Simulation summary

Formula, Symmetry, Theory, Shortest Cu–O bond length [Å], Shortest Fe–O bond length [Å], Shortest Ag–O bond length [Å]
AgCuFeO4, C2/m, r2SCAN+U, 1.87, 1.87, 2.17